crystal, symmetry, system, method, remark, theoretical energy gap [eV]
Ag3Sn4, Amm2, at the lattice parameters of Ag3In4, MS2, -, 0.00
Ag2InSn, P3m1, "+1.6% biaxial strain in the (0001) plane, other dimensions held", PBEsol, -, 0.00
HfSnS2Se2, -, 2D sheet, HSE06, "doubtful: the step to a band edge, which was taken from another method's bands, may not hold here", 0.24
Si2CO6, C222, -, HSE06@PBE, -, 7.72
In5N3As2, I-4m2, -, HSE03, -, 0.00
ordered In0.5Ga0.5S, P-6m2, -, PBE0@PBE, -, 2.52
Ti7SiC8, P3m1, -, rSCAN, -, 0.00
Mg2TlInH6, P4/mmm, (100)-plane biaxial strain: +3.6%, PBE, doubtful: the gap is so narrow that the bands may be crossed or inverted, 0.11